Calculated properties

[HSE06] Al2Ga2MgO8Zn [Imm2], (001) in-plane biaxial strain of -1.5%, no out-of-plane cell relaxation: calculated lowest direct band-gap energy E_dir = 5.723 eV, median photon energy hν for optical transitions = 13.96 eV, energy relative to the unstrained structure = 6.469 meV atom⁻¹, average of the two in-plane principal stresses (tension taken as positive) = -6.779 GPa
[DD-RSH-CAM] Ba3ZrTi2O9 [Amm2], at 12 GPa: calculated lowest direct band-gap energy E_dir = 4.758 eV